According to RPBE on rescaled rev-vdW-DF2 geometries, a single Ru dopant replacing a host atom 5.2 Å under the Mo(111) surface (remark: the same calculation in rev-vdW-DF2 missed its lab check on pure metals) has a substitution energy (Ru taken from solid Ru, Mo returned to solid Mo) of 0.55 eV.
At the LAK on r²SCAN geometries level, the P-4m2 phase of Si3Ge with arsenic substituted for 6.25% of its germanium atoms (7.5×10²⁰ dopants per cm³) (ordered alloy, periodic array of neutral dopants, at the undoped r2SCAN lattice, no spin-orbit coupling) (remark: the same calculation in HSE06 missed its lab check) shows an optical effective mass (undoped host with as many electrons in rigid bands) of 0.456 m_e and a unscreened plasma energy (undoped host with as many electrons in rigid bands) of 1.51 eV.
According to r²SCAN+rVV10, an O atom (bonded to 3 Rh of the surface) of adsorbed atomic O on bare Rh(111) (coverage 1.01 per nm²) has a shortest bond length O-Rh (to the surface) of 1.97 Å, a longest bond length O-Rh (to the surface) of 1.98 Å and a height above the adsorbate-free surface's top heavy atom of 1.3 Å.
According to r²SCAN on r²SCAN+rVV10 geometries, the reaction Si-N + NH3 → Si-NH2 + H-N of one molecule with one Si-N bond in amorphous SiN:H containing 20 at.% hydrogen (modeled as Si44N62H26) (at the bond with the lowest transition state found) (remark: barely checked against measurements; the glass is a bond-switching model; probably about 0.2 eV too low, to judge by coupled cluster on molecules) has an activation barrier (from the molecule's lowest state beside the bond) of 0.65 eV.
At the r²SCAN+rVV10//rev-vdW-DF2 level, CHOH(ads) → CH(ads) + OH(ads) on Ni(111) (remark: not checked against measurements) shows a reaction energy (each species adsorbed separately) of -1.10 eV.
According to r²SCAN+rVV10, one N2 molecule in amorphous SiO2 of low density (at one cell's lowest site, centred 3.28 Å from the nearest atom of the undisturbed glass, closest contact N to O 3.17 Å, at rest) (remark: the glass is a bond-switching model) has a harmonic wavenumber of the guest with the glass held still (highest mode) of 2500 cm-1, a harmonic wavenumber of the guest with the glass held still (2nd highest mode) of 100 cm-1, a harmonic wavenumber of the guest with the glass held still (3rd highest mode) of 70 cm-1, a harmonic wavenumber of the guest with the glass held still (4th highest mode) of 50 cm-1, a harmonic wavenumber of the guest with the glass held still (5th highest mode) of 40 cm-1 and a harmonic wavenumber of the guest with the glass held still (6th highest mode) of 30 cm-1.
At the r²SCAN level, iridium (Ir) (Fm-3m) (under a constant hydrostatic tension of 2 GPa, in tension along [111], other stresses relaxed, stress and strain counted from the hydrostatic state) shows a lowest phonon frequency (over a small supercell's wavevectors without the translations, negative if imaginary, at 5% tensile strain) of 2.05 THz.
According to DD-RSH-CAM, a H atom occupying an O lattice site in alpha-quartz germanium dioxide (P3_121) (remark: a further charge may be stable; this method missed its lab check) has a highest stable charge of 1 e and a lowest stable charge of -1 e.
At the scalar-relativistic ωB97M-V level, a free pair of neutral potassium and lanthanum atoms (lowest electronic state found, relative to the separate atoms) (remark: not checked against measurements) shows an interaction energy (0.25 Å apart) of 10889.9 eV, an interaction energy (0.3 Å apart) of 7019.0 eV, an interaction energy (0.35 Å apart) of 4735.0 eV, an interaction energy (0.4 Å apart) of 3333.3 eV, an interaction energy (0.45 Å apart) of 2431.6 eV and an interaction energy (0.5 Å apart) of 1810.0 eV.
According to HISS, oxygen vacancy near the a-Al2O3/a-SiO2 interface (2.6 Å into the amorphous Al2O3 from interface 1, at a site bonded to 3 Al, Fermi level at the VBM of amorphous Al2O3, against O2 molecules) (remark: one site in one model; a nearby site is lower; a lower state of another sort isn't counted; not converged with the cell's size; a lower structure may be missing; not checked against measurements) has a formation energy (charge +2) of -1.95 eV.
At the detailed balance with unit sticking on r²SCAN+rVV10//rev-vdW-DF2 level, SiH3N(CH3)2 adsorbed on Mo/Si-terminated tetragonal MoSi2(110) (remark: the same calculation in rev-vdW-DF2 missed its lab check on binding energies; some starts fell apart, so it may be short-lived) shows a log10 of the desorption rate constant in s⁻¹ (200 °C) of -1.6, a log10 of the desorption rate constant in s⁻¹ (300 °C) of 1.8 and a log10 of the desorption rate constant in s⁻¹ (400 °C) of 4.2.
According to B2GP-PLYP-D3(BJ)//ωB97X-D3(BJ), the gas-phase dissociative ionization e⁻ + SiMe3(iPr) → SiMe2(iPr)⁺ + CH3 + 2 e⁻ (remark: not checked against measurements) has a thermochemical threshold energy at 0 K of 9.90 eV.